Compound; System; Theory; Remark; ¹⁷O A_iso [MHz]; Uniaxial hyperfine constant b of the oxygen-17 nucleus (A∥ = a + 2b) [MHz]; Oxygen-17 quadrupole coupling constant (QCC) [MHz]; Atomic spin population (Voronoi partitioning) [electrons]
baddeleyite-type HfO₂; magnesium–sulfur defect pair (Mg_Hf–S_O), charge -1, spin 1/2, on the O site with 3 Hf at a mean 2.08 Å, about C1 symmetry, nucleus: O with 2 Hf at 2.05 Å, 1 Mg at 2.21 Å and 1 S at 2.31 Å, 2.31 Å from the atom with the most spin; PBEsol on HSE06 geometries; this charge is never the stable one; -53.4; -48.0; -4.24; 0.305